Simulation summary

* Co2Ga3 (space group P-3m1): DFT (r2SCAN) (remark: the magnetic order is undecided) magnetization M 0.26 μ_B/atom
* K4FeTe3 (space group P21/m): r²SCAN+rVV10 calculated band gap 1.68 eV
* Mn2Ga6P (space group Cmm2): DFT (r2SCAN) calculated density 5.91 g/cm³, energy above the convex hull of competing phases 55 meV/atom, cohesive energy 3.18 eV per atom, DOS(EF) 0.25 per eV per atom
* FeInHf2O6 (space group P21/c): r²SCAN+U (remark: the magnetic order is undecided) maximum atomic magnetic moment μ_max 3.37 μB, saturation magnetisation μ_0M_s 0.34 T, magnetic energy difference ΔE = E_other − EFM (lowest-energy other order) 0.0 meV per magnetic atom